As2S3 in Pnma
functional: r2SCAN+rVV10
mean Bader basin volume (As): 17.9 Å³
mean Bader basin volume (S): 24.8 Å³

NbVCu₂Ge₄ in P4mm
functional: r2SCAN meta-GGA
mean Bader basin volume (Nb): 14.4 Å³
mean Bader basin volume (V): 10.9 Å³
mean Bader basin volume (Cu): 12.1 Å³
mean Bader basin volume (Ge): 16.7 Å³

Hf₃RhIrCuAl₃ in P6̄
functional: r2SCAN meta-GGA
mean Bader basin volume (Hf): 13.7 Å³
mean Bader basin volume (Rh): 25.1 Å³
mean Bader basin volume (Ir): 28.4 Å³
mean Bader basin volume (Cu): 23.8 Å³
mean Bader basin volume (Al): 10.4 Å³

Sr₃Ga₂As₄ in C2/c
functional: r2SCAN+rVV10
mean Bader basin volume (Sr): 20.2 Å³
mean Bader basin volume (Ga): 16.8 Å³
mean Bader basin volume (As): 36.4 Å³

Y2CoPtSi4 in Amm2
functional: r2SCAN meta-GGA
mean Bader basin volume (Y): 14.9 Å³
mean Bader basin volume (Co): 15.2 Å³
mean Bader basin volume (Pt): 25.0 Å³
mean Bader basin volume (Si): 16.6 Å³

lithium yttrium iodide in C2
functional: r2SCAN+rVV10
mean Bader basin volume (Li): 4.2 Å³
mean Bader basin volume (Y): 15.7 Å³
mean Bader basin volume (I): 49.8 Å³

Nb₁₂Sn₃As in Pmmm
functional: r2SCAN meta-GGA
mean Bader basin volume (Nb): 17.1 Å³
mean Bader basin volume (Sn): 22.1 Å³
mean Bader basin volume (As): 20.3 Å³

Y₃P₂Te in P3̄m1
functional: r2SCAN meta-GGA
mean Bader basin volume (Y): 15.7 Å³
mean Bader basin volume (P): 31.4 Å³
mean Bader basin volume (Te): 39.5 Å³

K3GdP2S8 in P21
functional: r2SCAN+rVV10
mean Bader basin volume (K): 21.4 Å³
mean Bader basin volume (Gd): 16.6 Å³
mean Bader basin volume (P): 9.7 Å³
mean Bader basin volume (S): 31.3 Å³

Sc₃CoNi₈ in R3m
functional: r2SCAN meta-GGA
mean Bader basin volume (Sc): 10.3 Å³
mean Bader basin volume (Co): 14.0 Å³
mean Bader basin volume (Ni): 13.7 Å³

Mn₃Fe₂Ge₃ in P6₃/mcm
functional: r2SCAN meta-GGA
mean Bader basin volume (Mn): 12.6 Å³
mean Bader basin volume (Fe): 11.2 Å³
mean Bader basin volume (Ge): 16.4 Å³

Sc2Co3Pd in P63/mmc
functional: r2SCAN meta-GGA
mean Bader basin volume (Sc): 11.0 Å³
mean Bader basin volume (Co): 15.2 Å³
mean Bader basin volume (Pd): 20.7 Å³

CaIr₂In₃ in Cmcm
functional: r2SCAN meta-GGA
mean Bader basin volume (Ca): 14.5 Å³
mean Bader basin volume (Ir): 24.4 Å³
mean Bader basin volume (In): 21.2 Å³

Ca₃Cu₄ in Cmcm
functional: r2SCAN meta-GGA
mean Bader basin volume (Ca): 15.6 Å³
mean Bader basin volume (Cu): 24.9 Å³

CoNi₇ in P6̄m2
functional: r2SCAN meta-GGA
mean Bader basin volume (Co): 10.3 Å³
mean Bader basin volume (Ni): 10.6 Å³

SrLuCuTeSe₂ in Cmcm
functional: r2SCAN+rVV10
mean Bader basin volume (Sr): 19.7 Å³
mean Bader basin volume (Lu): 14.7 Å³
mean Bader basin volume (Cu): 14.6 Å³
mean Bader basin volume (Te): 37.6 Å³
mean Bader basin volume (Se): 33.9 Å³

SrRuN₃ in P2/m
functional: r2SCAN meta-GGA
mean Bader basin volume (Sr): 17.2 Å³
mean Bader basin volume (Ru): 17.8 Å³
mean Bader basin volume (N): 12.7 Å³

Ti₃Ta₂Co₂ in C2/m
functional: r2SCAN meta-GGA
mean Bader basin volume (Ti): 11.2 Å³
mean Bader basin volume (Ta): 19.5 Å³
mean Bader basin volume (Co): 17.3 Å³

Ag₂Au₃Al in Cmmm
functional: r2SCAN meta-GGA
mean Bader basin volume (Ag): 16.1 Å³
mean Bader basin volume (Au): 21.1 Å³
mean Bader basin volume (Al): 6.6 Å³

Li₄VTe₃O₁₂ in P2
functional: r2SCAN meta-GGA
mean Bader basin volume (Li): 3.2 Å³
mean Bader basin volume (V): 7.0 Å³
mean Bader basin volume (Te): 10.7 Å³
mean Bader basin volume (O): 14.1 Å³

Y2Pt5Ga4 in Fmmm
functional: r2SCAN meta-GGA
mean Bader basin volume (Y): 16.1 Å³
mean Bader basin volume (Pt): 22.9 Å³
mean Bader basin volume (Ga): 13.9 Å³

Rb₃TbEr₂S₆ in C2/m
functional: r2SCAN+rVV10
mean Bader basin volume (Rb): 26.9 Å³
mean Bader basin volume (Tb): 16.2 Å³
mean Bader basin volume (Er): 15.0 Å³
mean Bader basin volume (S): 32.0 Å³

La₂RhGe in P2₁/m
functional: r2SCAN meta-GGA
mean Bader basin volume (La): 24.9 Å³
mean Bader basin volume (Rh): 27.9 Å³
mean Bader basin volume (Ge): 27.9 Å³

CrRh₄Al₃ in Pmmm
functional: r2SCAN meta-GGA
mean Bader basin volume (Cr): 9.9 Å³
mean Bader basin volume (Rh): 20.4 Å³
mean Bader basin volume (Al): 5.2 Å³

RhGa₂ in Pnma
functional: r2SCAN meta-GGA
mean Bader basin volume (Rh): 18.0 Å³
mean Bader basin volume (Ga): 13.4 Å³

Ga₆Al in P4/mmm
functional: r2SCAN meta-GGA
mean Bader basin volume (Ga): 18.8 Å³
mean Bader basin volume (Al): 13.7 Å³

RbGeIO₆ in P312
functional: r2SCAN meta-GGA
mean Bader basin volume (Rb): 27.0 Å³
mean Bader basin volume (Ge): 6.2 Å³
mean Bader basin volume (I): 8.7 Å³
mean Bader basin volume (O): 15.2 Å³

HoCoB₅O₁₀ in P2₁/c
functional: r2SCAN+U
mean Bader basin volume (Ho): 12.7 Å³
mean Bader basin volume (Co): 9.7 Å³
mean Bader basin volume (B): 1.3 Å³
mean Bader basin volume (O): 12.2 Å³

Sr6Zn5Ga in Cmmm
functional: r2SCAN meta-GGA
mean Bader basin volume (Sr): 21.9 Å³
mean Bader basin volume (Zn): 36.1 Å³
mean Bader basin volume (Ga): 39.7 Å³

PtSbS in P2₁3
functional: r2SCAN meta-GGA
mean Bader basin volume (Pt): 20.6 Å³
mean Bader basin volume (Sb): 20.3 Å³
mean Bader basin volume (S): 20.0 Å³

SrLa3Sb3 in P213
functional: r2SCAN+rVV10
mean Bader basin volume (Sr): 20.4 Å³
mean Bader basin volume (La): 26.2 Å³
mean Bader basin volume (Sb): 44.4 Å³

Cs4InSbBr12 in P4/mmm
functional: r2SCAN+rVV10
mean Bader basin volume (Cs): 37.0 Å³
mean Bader basin volume (In): 15.1 Å³
mean Bader basin volume (Sb): 15.2 Å³
mean Bader basin volume (Br): 37.0 Å³